Computed values

crystal & space group & system & theory & remark & result \\
\hline
Rb$_2$SnBrI$_3$ & I4mm & - & r2SCAN meta-GGA & - & ΔE$_f$ -1.37 eV per atom \\
Mo$_2$Co$_3$Si$_4$ & Imm2 & - & r2SCAN meta-GGA & - & ΔE$_f$ -0.29 eV per atom \\
FePtPd14 & Amm2 & - & HSE06 hybrid DFT & - & computed bandgap energy 0.00 eV \\
Mg$_2$NiGaO$_6$ & R3 & - & vdW-DF2 & - & magnetic moment per atom 0.10 Bohr magnetons per atom \\
Mg$_3$GaN$_3$ & P6$_3$/mmc & - & DFT (PBEsol) & - & polycrystalline shear modulus in the Voigt-Reuss-Hill approximation 29.44 GPa; isotropic Young's modulus in the Voigt–Reuss–Hill (VRH) scheme 80.23 GPa; elastic constant C$_{11}$ 142.5 GPa; elastic constant C$_{12}$ 79.97 GPa; elastic constant C$_{13}$ 51.65 GPa \\
Ta$_2$Pd$_2$AlIn & P$\bar{4}$m2 & - & DFT-LDA & - & incompressibility 172 GPa \\
Xe & P63/mmc & at 3 GPa & HSE06+D3 & without LO-TO splitting & highest phonon wavenumber at q = 0 (without LO–TO splitting) 80 cm^-1 \\
Sn3Pb2Si & P3m1 & - & r2SCAN meta-GGA & - & density of electronic states g(E) within roughly 0.4 eV on either side of the Fermi level 0.165 states/eV per atom \\
K$_5$PtCuO$_2$ & P4/mmm & - & DFT (PBEsol) & - & ΔE$_f$ -0.55 eV per atom \\
triclinic C12H8Br2AgN4 & P-1 & in the C12H8Br2CuN4 lattice & r2SCAN meta-GGA & doubtful: a missing or small moment may come from starting with too little spin, or none & density of electronic states g(E) within roughly 0.4 eV on either side of the Fermi level 0.104 states/eV per atom \\
Sr$_5$Bi$_2$OTe & P4/mmm & - & r2SCAN meta-GGA & - & orientationally averaged effective hole mass (harmonic average) 0.220 m₀; polycrystalline shear modulus in the Voigt-Reuss-Hill approximation 25.27 GPa; isotropic Young's modulus in the Voigt–Reuss–Hill (VRH) scheme 62.31 GPa; elastic constant C$_{11}$ 80.28 GPa; elastic constant C$_{12}$ 20.09 GPa \\
orthorhombic InVO$_4$ & - & +2% biaxial strain parallel to (001) & HSE06 hybrid DFT & doubtful & orientationally averaged effective hole mass (harmonic average) 1.577 m₀ \\
Pd$_7$AgCuSn$_3$ & Imm2 & in the Ni$_7$AgCuSn$_3$ lattice & r2SCAN meta-GGA & - & mean nearest-neighbour distance 2.568 Å; avg. 1NN shell distance (Pd site) 2.754 Å \\
Cd$_3$ZnS$_4$ & R$\bar{3}$m & pressure: 12 GPa & r2SCAN meta-GGA & - & lattice parameter a 3.647 Å; c-axis length 36.07 Å; density 6.366 g/cc; mean nearest-neighbour distance 2.568 Å; distance from zinc to the closest atom in its first coordination shell 2.488 Å; maximum distance from Zn to its first-shell neighbors 2.488 Å \\
TiSnS$_4$ & I$\bar{4}$ & - & DFT (PBEsol) & doubtful & relative permittivity ε$_r$ (electronic contribution, averaged over directions) 7.317; n$_∞$ (orientational average) 2.705 \\
Hg$_2$TeS & P1 & uniaxial [100] strain of +1.2% & GW (G0W0@r2SCAN) & - & computed E$_g$ (direct) 1.454 eV \\
Re$_4$FeAl$_5$ & P4/mmm & - & DFT (PBEsol) & - & volume 13.5 Å3/atom \\
MgAl$_2$Nb$_6$C$_3$ & Cm & Cm atomic arrangement with 33% mixed pairs & r2SCAN meta-GGA & - & density of electronic states g(E) within roughly 0.4 eV on either side of the Fermi level 0.397 states/eV per atom; energy per atom referenced to the Cm-ordered phase with 67% unlike pairs 5.425 meV/atom \\
Al$_4$AsSb$_3$ & I$\bar{4}$2m & - & revTPSS & - & ΔE$_f$ -0.17 eV per atom \\
NbMoSe4 & Pm & - & rVV10 & without LO-TO splitting & highest phonon wavenumber at q = 0 (without LO–TO splitting) 285 cm^-1 \\
MoSeTe & P6$_3$mc & - & rev-vdW-DF2 & - & orientationally averaged effective hole mass (harmonic average) 1.169 m₀ \\
L12 TiPd$_3$ & - & uniaxially strained by -3.6% along [111], zero transverse strain & DFT-LDA & - & density of electronic states g(E) within roughly 0.2 eV on either side of the Fermi level 0.506 states/eV per atom; avg. Fermi velocity v$_F$ 2.297 10⁵ m/s; strain energy per atom 25.88 meV/atom; uniaxial stress (+ tensile, − compressive) -17.06 GPa \\
La$_4$Au$_3$Cu & Pmm2 & - & DFT (PBEsol) & - & volume 26.0 Å3/atom \\
Ni$_4$In$_3$ & I4/mmm & - & r2SCAN meta-GGA & doubtful & density of electronic states g(E) within roughly 0.2 eV on either side of the Fermi level 0.674 states/eV per atom \\